{"compound": "rhombohedral caesium germanium bromide", "space_group": "R3m", "method": "vdW-DF-cx", "formation energy from the elements [eV/atom]": -0.99}
{"compound": "orthorhombic europium(II) metasilicate", "space_group": "P2_12_12_1", "method": "DFT (PBE)", "formation energy from the elements [eV/atom]": -2.89}
{"compound": "tetragonal ordered Mg0.8Cd0.2Se", "space_group": "I-4", "method": "HSEsol", "formation energy from the elements [eV/atom]": -1.27}
{"compound": "tetragonal strontium selenogallate", "space_group": "P4/nbm", "method": "DFT (PBE)", "formation energy from the elements [eV/atom]": -1.05}
{"compound": "perovskite-type LuRh3B", "method": "DFT (r2SCAN)", "formation energy from the elements [eV/atom]": -0.85}
{"compound": "rhombohedral KEuCl3", "space_group": "R-3", "method": "r²SCAN+rVV10", "formation energy from the elements [eV/atom]": -2.57}
{"compound": "BaMnSi", "space_group": "P4mm", "method": "DFT (r2SCAN)", "formation energy from the elements [eV/atom]": -0.38}
{"compound": "tetragonal LaMoO4", "space_group": "I4_1/a", "method": "DFT (r2SCAN)", "formation energy from the elements [eV/atom]": -2.87}
{"compound": "cubic perovskite MgCoH3", "method": "DFT (r2SCAN)", "formation energy from the elements [eV/atom]": -0.21}
{"compound": "monoclinic Cs2Mn3Cl8", "space_group": "C2/m", "method": "r²SCAN+U+rVV10", "formation energy from the elements [eV/atom]": -1.84}
{"compound": "cubic WRuSn", "space_group": "F-43m", "method": "DFT (r2SCAN)", "formation energy from the elements [eV/atom]": 0.10}
{"compound": "CeZnPN", "space_group": "R-3m", "method": "r²SCAN+rVV10", "formation energy from the elements [eV/atom]": -1.20}
{"compound": "tetragonal Cr2AsO6", "space_group": "P4_2/mnm", "method": "r²SCAN+U", "formation energy from the elements [eV/atom]": -1.92}
{"compound": "rhombohedral Mn2Ge3O8", "space_group": "R-3m", "method": "hybrid DFT (HSE06)", "formation energy from the elements [eV/atom]": -1.79}
{"compound": "triclinic Ca5Fe3O12", "space_group": "P-1", "method": "r²SCAN+U", "formation energy from the elements [eV/atom]": -2.27}
{"compound": "hexagonal GdW2BeB5", "space_group": "P6_3/mmc", "method": "DFT (r2SCAN)", "formation energy from the elements [eV/atom]": -0.38}